First-principles data

In substituting for Al (site 1 of 3) in TiAl5 (C2/m) (1 in 30) was studied in PET-MAD-S 1.6 (machine-learned potential), where its substitution energy equals 0.7 eV.
Hf substituting for Nb in Ti3NbAl2C2 (P3m1) (1 in 4) was studied in PBEsol, where its substitution energy equals 0.1 eV.
Within SevenNet-l3i5 (machine-learned potential), Ga substituting for Zn in Nb4ZnC2P (P-6m2) (1 in 4) is found to have a substitution energy of -0.7 eV.
P substituting for Cu in orthorhombic Cu2GeSe3 (Imm2) (1 in 10) was studied in MACE-MPA-0 (machine-learned potential), where its substitution energy equals 2.1 eV.
Within r2SCAN-L, La replacing Sr in SrRh2As2 (P21/c, no. 14) (1-in-8 replacement) (remark: doubtful: it includes the strain energy of another functional's geometry) is found to have a substitution energy of -0.3 eV.
Ge substituting for Ga in AgGaO2 (Pna21) (1 in 8) was studied in r2SCAN+D3(BJ)-ATM (remark: doubtful), where its substitution energy equals 0.7 eV.
As substituting for Sb in Ba2Au4Ga3Sb (P-4m2) (1 in 4) was studied in r2SCAN+SOC (remark: doubtful: it includes the strain energy of another functional's geometry), where its substitution energy equals 0.1 eV.
Hf substituting for Sc in SrScSb (P4/nmm) (1 in 8) was studied in PET-OMat-S (machine-learned potential), where its substitution energy equals 0.7 eV.